Si DB with Si_2O backbonding near the SiO2/Si(001) interface, 1.2 Å into the Si from interface 1, total charge 0, reaction: Si-H + NH3 → Si-NH2 + H2 by r2SCAN+rVV10 (remark: one path at one site in one model; not checked against measurements) => forward barrier 0.81 eV, reverse barrier 0.95 eV, reaction energy (final less initial state) -0.14 eV
a Ge dangling bond (backed by two Si and one Ge) near the interface of SiO2 on relaxed Si0.75Ge0.25(001), 0.9 Å into the Si0.75Ge0.25 from interface 1, total charge 0, reaction: Ge-H → bare Ge + H in a nearby bond by RPBE (remark: one path at one site in one model; the same calculation in HSE06 missed its lab check) => forward barrier 1.89 eV